## cesium hexachloroselenate(IV) (Cs2SeCl6) in Fm-3m, Cs_i^× defect, relative to the pure elements, supercell of 36 atoms
GGA-PBEsol results
E_f: -0.52 eV

## Bi3 Zr4 in I-43d, Zr_i^× defect, 28-atom supercell, Zr-rich conditions
HSE results
remark: doubtful: it includes the strain energy of another functional's geometry
E_f: 2.41 eV

## Au2 In1 Ni1 in I4/mmm
GGA-PBEsol results
N(E) within ~0.2 eV of EF: 0.481 states/eV per atom
mean carrier speed at the Fermi energy: 7.792 10⁵ m/s

## (0001)-oriented D019 MoCo3 surface in P63/mmc, 4.0 Å thick
GGA-PBEsol results
mean nearest-neighbour distance: 2.373 Å
vertical distance between the film's topmost and bottommost nuclei: 1.941 Å
shortest nearest-neighbor distance: 2.373 Å

## ThCr2Si2-type BaRh2As2, Ru_Rh defect, with 10% ruthenium
GGA-PBEsol results
N(E) within ~0.4 eV of EF: 0.595 states/eV per atom

## Al1 Mn1 Pt2, thin film exposing the (110) face, about 12 Å thick, with zinc in place of the outermost aluminum
GGA-PBEsol results
net magnetic moment μ: 1.05 μ_B/atom

## LiInSe2 in R-3m, (10-10) surface, 11.2 Å film
HISS results
electron work function: 5.63 eV

## Co1 Cu2 Ni1 in P2/m
HSE results
N(E) within ~0.4 eV of EF: 0.309 states/eV per atom
spin polarisation near the Fermi level: -32.86 %
largest on-site spin moment: 2.134 Bohr magnetons